Calculated properties

TiTa5W6 [Immm], (001) facet, 6.8 Å thin film; TM; E_vac − EF 4.91 eV
Nb2CSSe, neutral Se vacancy in a sheet, supercell size: 35 atoms; DFT (r2SCAN) (remark: doubtful); E_vac − EF 5.21 eV